{"formula": "attack of H₂F₃⁻ on Si(CH₃)₃-OSi(OH)₃ (a cluster representing a silylated oxide or low-κ dielectric film) that breaks the Si–O bond in water", "case": "direct mechanism with no adduct intermediate, 3 additional explicit waters, etchant concentration 1 mol/L", "xc": "ωB97M-V/SMD//B3LYP-D4", "remark": "this method missed its lab check", "G(reactant complex) − G(separated reactants) at 25 °C [kJ mol⁻¹]": 10.3, "ΔG(25 °C) for separated reactants → TS (Si–O cleavage with Si–F formation and 2 H transfers) [kJ mol⁻¹]": 75.7, "Gibbs free energy change from the separated reactants to the product complex at 25 °C [kJ mol⁻¹]": 4.0}
{"formula": "the aqueous cleavage of the Ge-O bond of GeF3-OGe(OH)3 (a cluster model of GeO2) by F⁻", "case": "3 further explicit waters, etchant at 1 mol/L, associative path", "xc": "LC-ωPBE-D3(BJ)/SMD//B3LYP-D4", "remark": "this method missed its lab check", "G(reactant complex) − G(separated reactants) at 25 °C [kJ mol⁻¹]": 20.9, "Gibbs free energy of the first intermediate (adduct) relative to the separated reactants at 25 °C [kJ mol⁻¹]": -55.9, "free energy of the second transition state (formation of the Ge–O bond) relative to the isolated reactants at 25 °C [kJ mol⁻¹]": -45.6, "Gibbs energy ΔG of the 2nd intermediate (addition complex) relative to the infinitely separated reactants at 25 °C [kJ mol⁻¹]": -77.3, "Gibbs free energy change at 25 °C from the separated reactants to the third transition state (3 H transfers) [kJ mol⁻¹]": -46.7, "free energy of adduct intermediate IM3 with respect to the isolated reactants at 25 °C [kJ mol⁻¹]": -61.3}
{"formula": "HF attack on a Ti(OH)₂F-OTi(OH)₃ cluster representing TiO₂ with Ti–O bond rupture in aqueous medium", "case": "pathway with the entering group first bound to the metal, at 1 M etchant with 3 more explicit waters", "xc": "ωB97M-V/C-PCM//B3LYP-D4", "remark": "this method missed its lab check; includes the metal's uptake of water; the metal may hold too few waters; forms with a further bridge, which can be much lower, were left out", "G(reactant complex) − G(separated reactants) at 25 °C [kJ mol⁻¹]": 2.5, "ΔG_TS1 referenced to the separate reactants (Ti–F bond making and H transfer, T = 25 °C) [kJ mol⁻¹]": 8.9, "Gibbs free energy of the first intermediate (bond intact, new non-water ligand on the metal) relative to the separated reactants at 25 °C [kJ mol⁻¹]": -35.0, "G(TS2) − G(separated reactants) for H transfer at 25 °C [kJ mol⁻¹]": 0.2, "ΔG(IM2) relative to isolated reactants (bond unbroken, new metal-bound group other than H₂O, T = 25 °C) [kJ mol⁻¹]": -7.7, "ΔG(TS3, Ti–O cleavage) vs. separated reactants at 25 °C [kJ mol⁻¹]": 8.1}
{"formula": "H₂F₃⁻-induced Si–O bond scission in Si(CH₃)₃–OSiH₃ (low-k OSG cluster model) in aqueous solution", "case": "direct mechanism with no adduct intermediate, 3 additional explicit waters, etchant concentration 1 mol/L", "xc": "PBE0-D3(BJ)/SMD//B3LYP-D4", "remark": "this method missed its lab check", "G(reactant complex) − G(separated reactants) at 25 °C [kJ mol⁻¹]": 30.0, "ΔG(25 °C) for separated reactants → TS (Si–O cleavage with Si–F formation and 2 H transfers) [kJ mol⁻¹]": 89.5, "Gibbs free energy change from the separated reactants to the product complex at 25 °C [kJ mol⁻¹]": 26.9}
{"formula": "the aqueous cleavage of the Si-O bond of Si(OSiH3)(OH)2-OSiH3 (a cluster model of SiO2) by water", "case": "3 further explicit waters, in pure water, associative path", "xc": "r²SCAN-D4/SMD//B3LYP-D4", "remark": "this method missed its lab check", "G(reactant complex) − G(separated reactants) at 25 °C [kJ mol⁻¹]": 6.0, "Gibbs free energy of the first intermediate (adduct) relative to the separated reactants at 25 °C [kJ mol⁻¹]": 48.6, "Gibbs energy ΔG of the 2nd intermediate (addition complex) relative to the infinitely separated reactants at 25 °C [kJ mol⁻¹]": 77.9, "free energy of adduct intermediate IM3 with respect to the isolated reactants at 25 °C [kJ mol⁻¹]": 74.2, "Gibbs free energy change from the separated reactants to the product complex at 25 °C [kJ mol⁻¹]": 18.4}
{"formula": "aqueous oxidation of the Si-H bond of Si(OSiH3)(SiH3)2-H (a cluster model of silicon's native oxide) by peracetic acid", "case": "3 extra explicit H2O, [etchant] = 1 M, multistep oxidation pathway", "xc": "ωB97M-V/C-PCM//B3LYP-D4", "remark": "this method missed its lab check", "G(reactant complex) − G(separated reactants) at 25 °C [kJ mol⁻¹]": 34.2, "free energy of TS1 with respect to the isolated reactants at 25 °C (Si–O formation with 2 H transfers) [kJ mol⁻¹]": 75.5, "relative Gibbs energy of the intermediate adduct (25 °C, separated reactants taken as zero) [kJ mol⁻¹]": 66.5, "ΔG(25 °C) for separated reactants → TS2 (Si–H and O–O cleavage with H–O formation and H transfer) [kJ mol⁻¹]": 118.5, "Gibbs free energy change from the separated reactants to the product complex at 25 °C [kJ mol⁻¹]": -409.5}
{"formula": "aqueous oxidation of the Si-H bond of Si(SiH3)(CH3)(OH)-H (a cluster model of silicon with carbon) by peracetic acid", "case": "3 extra explicit H2O, [etchant] = 1 M, multistep oxidation pathway", "xc": "ωB97M-V/SMD//B3LYP-D4", "remark": "this method missed its lab check", "G(reactant complex) − G(separated reactants) at 25 °C [kJ mol⁻¹]": 19.0, "first transition-state free energy referenced to the reactants at infinite separation (silicon–oxygen bond formation, 25 °C) [kJ mol⁻¹]": 98.2, "relative Gibbs energy of the intermediate adduct (25 °C, separated reactants taken as zero) [kJ mol⁻¹]": 82.9, "Gibbs free energy of TS2 (H–O bond formation, Si–H and O–O bond cleavage) relative to the separated reactants at 25 °C [kJ mol⁻¹]": 119.4, "Gibbs free energy change from the separated reactants to the product complex at 25 °C [kJ mol⁻¹]": -436.2}
{"formula": "aqueous cleavage of the Si-H bond of Si(OSiH3)3-H (a cluster model of silicon's native oxide) by OH⁻ with N(CH3)4⁺", "case": "associative route in 1 M pre-associated etchant with 3 extra explicit solvent waters", "xc": "PBE0-D3(BJ)/SMD//B3LYP-D4", "remark": "this method missed its lab check", "G(reactant complex) − G(separated reactants) at 25 °C [kJ mol⁻¹]": 32.4, "first transition-state free energy referenced to the reactants at infinite separation (silicon–oxygen bond formation, 25 °C) [kJ mol⁻¹]": 49.9, "Gibbs free energy of the first intermediate (adduct) relative to the separated reactants at 25 °C [kJ mol⁻¹]": -0.8, "ΔG‡(TS2) with respect to the separated reactants for Si–H bond scission at 25 °C [kJ mol⁻¹]": 40.4, "relative Gibbs energy ΔG of INT2 (bond cleaved, incoming group bound to the central atom, 25 °C, separated reactants as zero) [kJ mol⁻¹]": 10.4, "ΔG(TS3, H transfer) vs. separated reactants at 25 °C [kJ mol⁻¹]": 31.8}
{"formula": "the aqueous cleavage of the Si-O bond of Si-OH at a corner of the cube Si8O12, whose other corners bear H (a cluster model of SiO2) by HF with H3O⁺", "case": "3 further explicit waters, etchant at 1 mol/L, its parts already together, associative path", "xc": "ωB97M-V/SMD//B3LYP-D4", "remark": "this method missed its lab check", "G(reactant complex) − G(separated reactants) at 25 °C [kJ mol⁻¹]": 26.0, "free energy of TS1 with respect to the isolated reactants at 25 °C (Si–F formation with 2 H transfers) [kJ mol⁻¹]": 71.4, "Gibbs free energy of the first intermediate (adduct) relative to the separated reactants at 25 °C [kJ mol⁻¹]": 38.5, "Gibbs energy ΔG of the 2nd intermediate (addition complex) relative to the infinitely separated reactants at 25 °C [kJ mol⁻¹]": 20.4, "ΔG(TS3, Si–O cleavage) vs. separated reactants at 25 °C [kJ mol⁻¹]": 54.1, "Gibbs free energy change from the separated reactants to the product complex at 25 °C [kJ mol⁻¹]": 9.5}
{"formula": "wet-chemical oxidation of the germanium–silicon bond in GeH₃–SiH₃ (SiGe cluster model) by aqueous peracetic acid", "case": "concerted oxidation with 3 additional explicit waters, etchant concentration 1 mol L⁻¹", "xc": "ωB97M-V/C-PCM//B3LYP-D4", "remark": "this method missed its lab check", "G(reactant complex) − G(separated reactants) at 25 °C [kJ mol⁻¹]": 36.8, "Gibbs energy of the transition state relative to the separated reactants (Ge-O forms, Si-O forms, Ge-Si breaks, O-O breaks and H transfer, 25 °C) [kJ/mol]": 129.2, "Gibbs free energy change from the separated reactants to the product complex at 25 °C [kJ mol⁻¹]": -400.3}
{"formula": "Si-O bond breaking by HF in the water-solvated Si(CH₃)₂(OH)-OSiH₃ cluster model of a low-permittivity organosilicate", "case": "3 additional explicit water molecules, 1 M etchant, associative mechanism", "xc": "DLPNO-CCSD(T)/CBS//B3LYP-D4 plus ωB97M-V/SMD solvation", "remark": "this method missed its lab check", "G(reactant complex) − G(separated reactants) at 25 °C [kJ mol⁻¹]": 27.7, "free energy of TS1 with respect to the isolated reactants at 25 °C (Si–F formation with 3 H transfers) [kJ mol⁻¹]": 93.3, "Gibbs free energy of the first intermediate (adduct) relative to the separated reactants at 25 °C [kJ mol⁻¹]": 79.3, "Gibbs energy ΔG of the 2nd intermediate (addition complex) relative to the infinitely separated reactants at 25 °C [kJ mol⁻¹]": 83.8, "Gibbs free energy change from the separated reactants to the product complex at 25 °C [kJ mol⁻¹]": 12.3}
{"formula": "aqueous cleavage of the Si-As bond of Si(OH)3-AsH2 (a cluster model of arsenic-doped silicon) by water", "case": "extra explicit H2O: 3, medium: pure water, mechanism: associative", "xc": "ωB97M-V/C-PCM//B3LYP-D4", "remark": "this method missed its lab check", "G(reactant complex) − G(separated reactants) at 25 °C [kJ mol⁻¹]": 10.6, "Gibbs free energy of the first intermediate (adduct) relative to the separated reactants at 25 °C [kJ mol⁻¹]": 59.4, "ΔG‡(TS2) with respect to the separated reactants for Si–As bond scission at 25 °C [kJ mol⁻¹]": 72.8, "relative Gibbs energy ΔG of INT2 (bond cleaved, incoming group bound to the central atom, 25 °C, separated reactants as zero) [kJ mol⁻¹]": 63.7, "Gibbs free energy change from the separated reactants to the product complex at 25 °C [kJ mol⁻¹]": -61.9}
{"formula": "aqueous cleavage of the Si-Si bond of Si(OSiH3)2(SiH3)-SiH3 (a cluster model of silicon under its native oxide) by water", "case": "3 additional explicit water molecules, pure water, direct pathway without an adduct", "xc": "LC-ωPBE-D3(BJ)/SMD//B3LYP-D4", "remark": "this method missed its lab check", "G(reactant complex) − G(separated reactants) at 25 °C [kJ mol⁻¹]": 26.7, "Gibbs energy of activation Δ‡G at 25 °C for step 1 (silicon–oxygen bond formation, silicon–silicon bond cleavage and hydrogen transfer) referenced to the separated reactants [kJ mol⁻¹]": 99.9, "Gibbs energy with respect to the infinitely separated reactants of the intermediate with the bond cleaved and a new group attached to the centre at 25 °C [kJ mol⁻¹]": 84.5, "Gibbs energy ΔG at 25 °C of transition state 2 (3 hydrogen transfers) referenced to infinitely separated reactants [kJ mol⁻¹]": 83.6, "Gibbs free energy change from the separated reactants to the product complex at 25 °C [kJ mol⁻¹]": -90.4}
{"formula": "wet chemical oxidation of the Ge-Si bond in SiGe (cluster model Ge(SiH₃)(OH)₂-SiH₃) by aqueous H₂O₂", "case": "2 extra explicit H2O, [etchant] = 1 M, multistep oxidation pathway", "xc": "LC-ωPBE-D3(BJ)/SMD//B3LYP-D4", "remark": "this method missed its lab check", "G(reactant complex) − G(separated reactants) at 25 °C [kJ mol⁻¹]": 16.4, "Gibbs free energy change from the isolated reactants to the first intermediate, in which the bond remains intact, at 25 °C [kJ mol⁻¹]": 85.4, "Gibbs energy of the second intermediate relative to the separated reactants (with the bond whole, 25 °C) [kJ/mol]": 88.8, "Gibbs energy of the third transition state relative to the separated reactants (Ge-O forms, Ge-Si breaks, O-O breaks and 3 H transfers, 25 °C) [kJ/mol]": 116.8, "Gibbs free energy change from the separated reactants to the product complex at 25 °C [kJ mol⁻¹]": -436.7}
{"formula": "the aqueous cleavage of the Si-N bond of Si(OH)2-NH in the ring Si(OH)2NH(SiH2NH)3 (a cluster model of silicon nitride) by water (helped by H3PO4)", "case": "3 further explicit waters, etchant at 1 mol/L, associative path", "xc": "ωB97M-V/C-PCM//B3LYP-D4", "remark": "this method missed its lab check", "G(reactant complex) − G(separated reactants) at 25 °C [kJ mol⁻¹]": 38.4, "first transition-state free energy referenced to the reactants at infinite separation (silicon–oxygen bond formation, 25 °C) [kJ mol⁻¹]": 55.6, "Gibbs free energy of the first intermediate (adduct) relative to the separated reactants at 25 °C [kJ mol⁻¹]": 46.1, "G(TS2) − G(separated reactants) for H transfer at 25 °C [kJ mol⁻¹]": 65.2, "Gibbs energy ΔG of the 2nd intermediate (addition complex) relative to the infinitely separated reactants at 25 °C [kJ mol⁻¹]": 44.2, "ΔG(TS3, Si–N cleavage) vs. separated reactants at 25 °C [kJ mol⁻¹]": 49.8}
{"formula": "aqueous reaction of H₃PO₄ with BF₂-OSi(OH)₃ (a model cluster for borosilicate glass) that breaks the B–O bond", "case": "3 additional explicit water molecules, 1 M etchant, associative mechanism", "xc": "PBE0-D3(BJ)/SMD//B3LYP-D4", "remark": "this method missed its lab check", "G(reactant complex) − G(separated reactants) at 25 °C [kJ mol⁻¹]": 6.7, "Gibbs free energy of the first intermediate (adduct) relative to the separated reactants at 25 °C [kJ mol⁻¹]": -36.8, "Gibbs energy ΔG of the 2nd intermediate (addition complex) relative to the infinitely separated reactants at 25 °C [kJ mol⁻¹]": -17.4, "Gibbs free energy change from the separated reactants to the product complex at 25 °C [kJ mol⁻¹]": -27.2}
{"formula": "water-induced Si-C bond scission in the Si(OH)₃-C(SiH₃)₃ cluster model of SiC or SiCO in aqueous solution", "case": "3 additional explicit water molecules, pure water, direct pathway without an adduct", "xc": "ωB97M-V/C-PCM//B3LYP-D4", "remark": "this method missed its lab check", "G(reactant complex) − G(separated reactants) at 25 °C [kJ mol⁻¹]": 5.6, "Gibbs energy of the transition state relative to the separated reactants (Si-O forms, Si-C breaks and 4 H transfers, 25 °C) [kJ/mol]": 134.5, "Gibbs free energy change from the separated reactants to the product complex at 25 °C [kJ mol⁻¹]": -54.4}
{"formula": "aqueous SiH(SiH₃)₂-GeH₃ + HF₂⁻ reaction (Si–Ge cleavage, SiGe cluster model)", "case": "3 additional explicit water molecules, 1 M etchant, associative mechanism", "xc": "ωB97M-V/SMD//B3LYP-D4", "remark": "this method missed its lab check", "G(reactant complex) − G(separated reactants) at 25 °C [kJ mol⁻¹]": 30.4, "first transition-state free energy referenced to the reactants at infinite separation (silicon–fluorine bond formation, 25 °C) [kJ mol⁻¹]": 62.9, "relative Gibbs energy of the intermediate adduct (25 °C, separated reactants taken as zero) [kJ mol⁻¹]": 59.3, "ΔG_TS2 (Si-Ge breaking + 2 H transfers, T = 25 °C, relative to the free reactants) [kJ mol⁻¹]": 111.6, "Gibbs free energy change from the separated reactants to the product complex at 25 °C [kJ mol⁻¹]": -36.4}
{"formula": "oxidation by H₂O₂(aq) combined with H₃O⁺ of the germanium-silicon bond in the GeH₂(SiH₃)-SiH₃ cluster used to model SiGe", "case": "+3 explicit H2O, [preassociated etchant] = 1 M, one-step oxidation", "xc": "ωB97M-V/C-PCM//B3LYP-D4", "remark": "this method missed its lab check", "G(reactant complex) − G(separated reactants) at 25 °C [kJ mol⁻¹]": 37.0, "Gibbs free energy change from the separated reactants to the product complex at 25 °C [kJ mol⁻¹]": -404.0}
{"formula": "HF attack on a Hf(OH)₃-OHf(OH)₃ cluster representing HfO₂ with Hf–O bond rupture in aqueous medium", "case": "pathway with the entering group first bound to the metal, at 1 M etchant with 3 more explicit waters", "xc": "ωB97M-V/SMD//B3LYP-D4", "remark": "this method missed its lab check; includes the metal's uptake of water; the metal may hold too few waters; forms with a further bridge, which can be much lower, were left out", "G(reactant complex) − G(separated reactants) at 25 °C [kJ mol⁻¹]": -88.3, "first transition-state free energy referenced to the reactants at infinite separation (hafnium–fluorine bond formation, 25 °C) [kJ mol⁻¹]": -73.8, "Gibbs energy with respect to the infinitely separated reactants of the intermediate with the bond intact and a new group other than water coordinated to the metal at 25 °C [kJ mol⁻¹]": -154.7, "G_rel of transition state 2 (H transfer and Hf–O bond rupture, 25 °C, zero at the isolated reactants) [kJ mol⁻¹]": -96.5, "Gibbs free energy change from the separated reactants to the product complex at 25 °C [kJ mol⁻¹]": -110.1}
{"formula": "aqueous Ge(OH)₃-OGe(OH)₃ + HF₂⁻ reaction (Ge–O cleavage, GeO₂ cluster model)", "case": "3 additional explicit water molecules, 1 M etchant, associative mechanism", "xc": "r²SCAN-D4/SMD//B3LYP-D4", "remark": "this method missed its lab check", "G(reactant complex) − G(separated reactants) at 25 °C [kJ mol⁻¹]": -13.9, "first transition-state free energy referenced to the reactants at infinite separation (germanium–fluorine bond formation, 25 °C) [kJ mol⁻¹]": 3.6, "Gibbs free energy of the first intermediate (adduct) relative to the separated reactants at 25 °C [kJ mol⁻¹]": -10.5, "G(TS2) − G(separated reactants) for H transfer at 25 °C [kJ mol⁻¹]": -7.8, "Gibbs energy ΔG of the 2nd intermediate (addition complex) relative to the infinitely separated reactants at 25 °C [kJ mol⁻¹]": -4.5, "ΔG(TS3, Ge–O cleavage) vs. separated reactants at 25 °C [kJ mol⁻¹]": 4.4}
{"formula": "splitting of the silicon model compound Si(OH)₃-SiH₃ at the Si-Si bond by the OH⁻ anion in water", "case": "3 additional explicit water molecules, 1 M etchant, associative mechanism", "xc": "r²SCAN-D4/SMD//B3LYP-D4", "remark": "this method missed its lab check", "G(reactant complex) − G(separated reactants) at 25 °C [kJ mol⁻¹]": -21.6, "ΔG_TS1 referenced to the separate reactants (Si–O bond making and H transfer, T = 25 °C) [kJ mol⁻¹]": 27.8, "Gibbs free energy of the first intermediate (adduct) relative to the separated reactants at 25 °C [kJ mol⁻¹]": 13.4, "relative Gibbs energy of TS2 (Si-Si cleavage, 25 °C, separated reactants = 0) [kJ mol⁻¹]": 21.5, "relative Gibbs energy ΔG of INT2 (bond cleaved, incoming group bound to the central atom, 25 °C, separated reactants as zero) [kJ mol⁻¹]": -25.6, "ΔG(TS3, H transfer) vs. separated reactants at 25 °C [kJ mol⁻¹]": -26.6}
{"formula": "aqueous-phase Si–Cl hydrolysis of SiCl₃-Cl by H2O", "case": "extra explicit H2O: 3, medium: pure water, mechanism: associative", "xc": "LC-ωPBE-D3(BJ)/SMD//B3LYP-D4", "remark": "this method missed its lab check", "G(reactant complex) − G(separated reactants) at 25 °C [kJ mol⁻¹]": 26.0, "first transition-state free energy referenced to the reactants at infinite separation (silicon–oxygen bond formation, 25 °C) [kJ mol⁻¹]": 50.9, "Gibbs free energy of the first intermediate (adduct) relative to the separated reactants at 25 °C [kJ mol⁻¹]": 19.2, "G(TS2) − G(separated reactants) for H transfer at 25 °C [kJ mol⁻¹]": 22.3, "Gibbs energy ΔG of the 2nd intermediate (addition complex) relative to the infinitely separated reactants at 25 °C [kJ mol⁻¹]": 5.0, "ΔG(TS3, Si–Cl cleavage) vs. separated reactants at 25 °C [kJ mol⁻¹]": 8.6}
{"formula": "Si–O bond cleavage in Si(OH)₃-OGe(OH)₃ (a cluster model of SiGe oxide) by HF and H₃O⁺ in aqueous solution", "case": "associative route in 1 M pre-associated etchant with 3 extra explicit solvent waters", "xc": "r²SCAN-D4/SMD//B3LYP-D4", "remark": "this method missed its lab check", "G(reactant complex) − G(separated reactants) at 25 °C [kJ mol⁻¹]": 10.4, "ΔG_TS1 referenced to the separate reactants (Si–F bond making and H transfer, T = 25 °C) [kJ mol⁻¹]": 50.1, "Gibbs free energy of the first intermediate (adduct) relative to the separated reactants at 25 °C [kJ mol⁻¹]": 21.1, "Gibbs energy ΔG of the 2nd intermediate (addition complex) relative to the infinitely separated reactants at 25 °C [kJ mol⁻¹]": 16.1, "ΔG(TS3, Si–O cleavage) vs. separated reactants at 25 °C [kJ mol⁻¹]": 28.0, "Gibbs free energy change from the separated reactants to the product complex at 25 °C [kJ mol⁻¹]": -1.5}